Within DFT (r2SCAN), PbZn4Se2Te3 (space group R3m) (on the lattice of CdZn4Se2Te3) (remark: without LO-TO splitting) is found to have a top zone-centre optical mode of 242 cm⁻¹. MgPbSeS (space group P1) was studied in DFT-PBEsol (remark: doubtful: it relaxed to a cell whose proportions differ from the given one's by over 8%), where its transverse elastic wave velocity in the polycrystal equals 1.493 km s⁻¹ and its Θ_D (elastic) equals 169.8 K. Within MACE-MPA-0+D3(BJ) (machine-learned potential), Na7TaO6 (space group R3) is found to have a softest optical mode frequency at q = 0 (negative if unstable) of 84.11 cm⁻¹. Al2BP3 (space group P3m1) (uniaxial [0001] strain of +1%) was studied in rSCAN, where its calculated smallest direct gap equals 1.559 eV. Ba2SiAl (space group R3m) (fixed Ba2GaAl cell) was studied in DFT (r2SCAN), where its in-plane ρ_0 × λ (⊥ c) equals 20.73 10⁻¹⁶ Ω m² and its (ρλ)_c equals 43.15 10⁻¹⁶ Ω m². Zn2PCl2 (space group C2/m) was studied in MACE-MPA-0 (machine-learned potential) (remark: without LO-TO splitting), where its top zone-centre optical mode equals 378 cm⁻¹. Mn2GaSi (space group Immm) was studied in DFT (r2SCAN), where its mean density of states in a window of roughly ±0.4 eV centred on E_F equals 0.489 states/eV per atom, its spin polarisation of the electronic states near the Fermi level equals -16.89 % and its highest spin magnetic moment among all atomic sites equals 2.666 μ_B. Within r2SCAN+rVV10, Hf2Mn2Al3 (space group P6/mmm) (remark: not the ground state) is found to have a magnetic moment of 0.87 μB per atom. MgZn3STe3 (space group Pm) was studied in DFT-PBEsol, where its average volume per atom equals 26.7 Å3/atom. Within DFT (r2SCAN), Mg3SSe2 (space group Immm) ((001) plane strained biaxially by +2%) (remark: without LO-TO splitting) is found to have a top zone-centre optical mode of 255 cm⁻¹. Within DFT (r2SCAN), Sr2Ag (space group Pnnm) (under 2 GPa) is found to have a unit cell dimension a of 7.209 angstrom, a length of lattice vector b of 7.622 angstrom, a c of 4.345 angstrom, a crystallographic density D_x of 3.938 g/cm³, a mean nearest-neighbour (NN) spacing of 3.112 angstrom and a shortest Ag–X distance (X in the first shell) of 3.112 angstrom. Within HSEsol, BaPt2BAs (space group I4mm) is found to have a calculated bandgap of 0.00 eV. Mg2Cd2STe3 (space group Cm) (under 1.5 GPa) was studied in DFT-PBEsol (remark: doubtful), where its ε(0) equals 9.2. MgLa2Y (space group P4mm) was studied in DFT-PBEsol, where its single-crystal elastic constant C13 equals 28.82 GPa, its single-crystal elastic constant C33 equals 41.81 GPa, its single-crystal elastic constant C44 equals 34.92 GPa, its isotropic Poisson ratio (VRH) equals 0.237, its longitudinal sound speed in the polycrystalline material equals 3.416 km s⁻¹ and its transverse elastic wave velocity in the polycrystal equals 2.006 km s⁻¹. Within DFT (r2SCAN), TaSi (space group I41md) is found to have a mean density of states in a window of roughly ±0.2 eV centred on E_F of 0.791 states/eV per atom and a ⟨v_F⟩ of 2.468 10⁵ m/s. Within PET-MAD-S 1.6 (machine-learned potential), MoSiGe (space group P3212) ((0001) plane strained biaxially by -0.75%) is found to have an average volume per atom of 14.0 Å3/atom. Within DFT (r2SCAN), CsVP2 (space group Fd-3m) is found to have a formation enthalpy of -0.48 eV per atom. Within DFT (r2SCAN), CuInSiTe4 (space group I-4) (remark: without LO-TO splitting) is found to have a top zone-centre optical mode of 349 cm⁻¹. Within hybrid DFT (HSE06), InGaS2 (space group Pmn21) (uniaxial ε_[010] = -2.4%, ε_⊥ = 0) is found to have a calculated bandgap of 2.86 eV. Within hybrid DFT (HSE06), Zr3Pd4Bi2As2 (space group I-42m) is found to have a formation enthalpy of -0.79 eV per atom. Within MACE-MPA-0 (machine-learned potential), Hf4Sn2Bi3Sb3 (space group Fmm2) is found to have a formation enthalpy of -0.20 eV per atom. PtZnIn (space group F-43m) was studied in PET-OMAD-S (machine-learned potential), where its formation enthalpy equals -0.35 eV per atom. Na2CsNbO4 (space group I-42m) ((001) plane strained biaxially by -1%) was studied in BLYP+D3(BJ), where its calculated smallest direct gap equals 4.138 eV. Within DFT-PBEsol, Sc3MoRu4 (space group P4/mmm) is found to have an average volume per atom of 15.5 Å3/atom.